Calculated properties

amorphous InGaZnO4 (cooled at 3 K/ps), O atom (bonded to 1 In, 1 Ga and 2 Zn; 2.88 Å from the defect) at an O vacancy holding one H (charge +1; as H on metal; the missing O was bonded to 1 Ga and 2 Zn; nearest metals Ga at 1.5 Å, Zn at 2.0 Å, Zn at 2.6 Å, Ga at 2.9 Å and Ga at 2.9 Å) by r²SCAN (remark: not checked against measurements; a learned potential made the glass; includes a lasting rearrangement of the glass; without the cell's charged background, about 0.2 eV higher per unit of positive charge; with the core hole its sign may differ) → O 1s XPS binding energy shift (initial-state approximation) referenced to the mean of all O sites in the defect-free film 0.35 eV, initial-state ΔBE(O 1s) vs. the same atom without the defect -0.11 eV